Calculated properties

Ga2 Pt2 Rh1 (P3̄m1, trigonal) | PBEsol | C33 290.6 GPa | C44 60.69 GPa | Poisson's ratio (Voigt–Reuss–Hill average) 0.343 | polycrystalline longitudinal sound velocity 4.507 km/s | polycrystalline shear wave velocity 2.203 km/s | elastic Debye temperature θD 297.1 K
Pd3 Pt12 V1 (P4/mmm, tetragonal) | PBEsol | C33 361.6 GPa | C44 101.6 GPa | Poisson's ratio (Voigt–Reuss–Hill average) 0.357
ordered FeGe₀.₅Si₀.₅ (P4/mmm, tetragonal) | PBEsol | C33 378.1 GPa | C44 55.65 GPa | Poisson's ratio (Voigt–Reuss–Hill average) 0.345 | polycrystalline longitudinal sound velocity 6.446 km/s | polycrystalline shear wave velocity 3.138 km/s | elastic Debye temperature θD 473.0 K
Nb4 Ru1 Ta5 (P4/mmm, tetragonal) | PBEsol | C33 303.2 GPa | C44 58.69 GPa | Poisson's ratio (Voigt–Reuss–Hill average) 0.366 | polycrystalline longitudinal sound velocity 4.671 km/s | polycrystalline shear wave velocity 2.150 km/s | elastic Debye temperature θD 279.9 K
Al1 Zn3 Zr4 (P4/mmm, tetragonal) | PBEsol | C33 140.0 GPa | C44 86.13 GPa | Poisson's ratio (Voigt–Reuss–Hill average) 0.326 | polycrystalline longitudinal sound velocity 5.016 km/s | polycrystalline shear wave velocity 2.552 km/s | elastic Debye temperature θD 324.8 K
Nb4 Rh1 (R3̄m, rhombohedral) | PBEsol | C33 305.1 GPa | C44 81.83 GPa | Poisson's ratio (Voigt–Reuss–Hill average) 0.341 | polycrystalline longitudinal sound velocity 5.675 km/s | polycrystalline shear wave velocity 2.787 km/s | elastic Debye temperature θD 365.0 K
BaSr3Sb2O (I4mm) | PBEsol | C33 60.17 GPa | C44 21.39 GPa | Poisson's ratio (Voigt–Reuss–Hill average) 0.236 | polycrystalline longitudinal sound velocity 3.851 km/s | polycrystalline shear wave velocity 2.263 km/s | elastic Debye temperature θD 237.9 K
Mg2 Pd3 Sn1 (P3̄m1, trigonal) | PBEsol | C33 220.5 GPa | C44 32.09 GPa | Poisson's ratio (Voigt–Reuss–Hill average) 0.358 | polycrystalline longitudinal sound velocity 4.545 km/s | polycrystalline shear wave velocity 2.135 km/s | elastic Debye temperature θD 283.1 K